- ordered ZnTe0.5Se0.5 (space group I-42d, #122): r2SCAN+rVV10 net moment 0.00 μB/atom
- Ca2Nd2FeNb3O14 (space group P2/c, #13): r2SCAN+U (remark: 4f moments left out) net moment 0.00 μB/atom
- AgAsSe3F6 (space group C2/m, #12): r2SCAN+rVV10 net moment 0.00 μB/atom
- lanthanum gadolinium molybdenum oxide (LaGd7Mo12O48) (space group Cm, #8): r2SCAN (remark: the magnetic order is undecided) net moment 0.10 μB/atom